First-principles data

formula & space group & system & method & remark & result \\
\hline
cadmium zinc telluride (Cd$_2$ZnTe$_3$) & C2 & - & HISS+SOC & - & theoretical E$_{gap}$ 1.67 eV \\
intermetallic FeCo$_2$Pt & P4/mmm & $\mathrm{Pd_{Co}}$, 1 of 16 replaced & r²SCAN-L & - & electronic DOS in a window of about ±0.4 eV centered on the Fermi energy 0.852 states/eV per atom; degree of spin polarisation around E$_F$ -54.81 %; total magnetization of the cell 51.57 μB; largest local magnetic moment (spin contribution) 2.896 μB \\
purple plague (AuAl2) & Fm-3m & Pb substituting for Au, 1 in 16 & GGA-PBEsol & doubtful & electronic DOS in a window of about ±0.4 eV centered on the Fermi energy 0.289 states/eV per atom \\
intermetallic CuZn$_8$ & I4/mmm & - & r2SCAN meta-GGA & - & theoretical E$_{gap}$ 0.00 eV \\
(100)-oriented intermetallic IrPt$_4$Pd$_3$ surface & I4/mmm & 7.8 Å thick film & r2SCAN meta-GGA & - & electronic DOS in a window of about ±0.2 eV centered on the Fermi energy 1.601 states/eV per atom \\
(100)-oriented intermetallic Co$_2$PtNi$_3$Al$_6$ surface & P2/m & 6.1 Å thick film & r²SCAN+rVV10 & doubtful & electronic DOS in a window of about ±0.2 eV centered on the Fermi energy 0.414 states/eV per atom; degree of spin polarisation around E$_F$ -15.10 % \\
(100)-oriented intermetallic Sr$_3$Ga$_4$ surface & Immm & 6.4 Å thick film & GGA-PBEsol & - & electron work function 2.90 eV \\
intermetallic Ba$_2$Pd$_4$AuSn$_3$ & C222 & $\mathrm{Ga_{Sn}}$ (5-fold site), 1 of 9 replaced & GGA-PBEsol & - & ΔE$_{sub}$ 0.10 eV \\
intermetallic Sc$_4$IrPt$_2$Zn & R-3m & $\mathrm{La_{Sc}}$ (8-fold site), 1 of 16 replaced & HSE06 hybrid DFT & - & electronic DOS in a window of about ±0.4 eV centered on the Fermi energy 0.393 states/eV per atom \\
Mg2PbS3 & - & (11-20) film, about 8 Å thick (on the ordered crystal's own axes), with Hg for the outermost Pb & MS-PBEl & - & ionization potential (IP) 5.89 eV \\
Nb$_2$TiVS$_2$O$_6$ & Amm2 & - & GGA-PBEsol & doubtful: the cell and its end members may not have kept one structure & formation energy referenced to the Cmmm phases of Nb$_2$TiVO$_8$ and Nb$_2$TiVS$_8$ 128.7 meV/atom \\
CoTl$_2$GeO$_6$ & R3 & $\mathrm{Pb_{Tl}}$ (site 2 of 2), 1 of 8 replaced & HSE06 hybrid DFT & - & electronic DOS in a window of about ±0.4 eV centered on the Fermi energy 0.059 states/eV per atom; degree of spin polarisation around E$_F$ -40.58 %; total magnetization of the cell 13 μB; largest local magnetic moment (spin contribution) 2.702 μB \\